[PET-OMat-S (machine-learned potential)] YSc2InN4 (space group No. 166), neutral indium antisite on the scandium site, 32-atom cell, from the pure elements: formation enthalpy = 4.50 eV
[PET-OMat-S (machine-learned potential)] ilmenite-type LiAsO3 (space group No. 148), neutral vacancy on the lithium sublattice, 40-atom cell, from the pure elements: formation enthalpy = 5.11 eV
[MACE-MPA-0 (machine-learned potential)] Ti4Si3Ge (space group No. 10), neutral germanium antisite on the silicon site (site 3 of 3), 32-atom cell, from the pure elements (remark: doubtful): formation enthalpy = 0.22 eV
[MACE-MPA-0 (machine-learned potential)] Zr3Ni3Sb4 (space group No. 220), neutral vacancy on the nickel sublattice, 40-atom cell, from the pure elements: formation enthalpy = 1.14 eV
[r2SCAN+D3(BJ)] Sc2YInAl2N6 (space group P1), neutral Y-on-Sc antisite (site 2 of 2), 36-atom cell, from the pure elements (remark: doubtful: it includes the strain energy of another functional's geometry): formation enthalpy = 0.32 eV
[GGA-PBEsol] Pb2SSe (space group No. 166), neutral selenium antisite on the sulfur site, 28-atom cell, from the pure elements (remark: doubtful): formation enthalpy = 0.07 eV
[LDA] CaF2 (space group No. 225), neutral vacancy on the calcium sublattice, 24-atom cell, Ca-rich (remark: doubtful: it includes the strain energy of another functional's geometry): formation enthalpy = 14.77 eV
[r²SCAN] PdNiSi4 (space group No. 166), neutral carbon interstitial defect, 24-atom cell, from the pure elements (remark: doubtful: it includes the strain energy of another functional's geometry): formation enthalpy = 2.55 eV
[GGA-PBE] Zr6CN3 (space group R3), neutral N vacancy (site 2 of 3), 30-atom cell, from the pure elements: formation enthalpy = 3.56 eV
[GGA-PBE] ScInSiGeO7 (space group No. 1), neutral native oxygen interstitial, 33-atom cell, from the pure elements: formation enthalpy = 1.56 eV
[PET-OMat-S (machine-learned potential)] orthorhombic PdSe2, neutral vacancy on the selenium sublattice, 24-atom cell, Pd-rich (remark: doubtful: it includes the strain energy of another functional's geometry): formation enthalpy = 0.70 eV
[PET-OMat-S (machine-learned potential)] TiNbC (space group P3m1), neutral N interstitial, 27-atom cell, from the pure elements: formation enthalpy = -3.08 eV